Crystal, Symmetry, Theory, Calculated Eg^dir [eV], Calculated SOC-corrected band gap [eV], Density [g/cm³], Energy above the convex hull of competing phases [meV/atom]
Pt₂SeS, #81, HSE06, 1.27, 1.11, 11.34, 53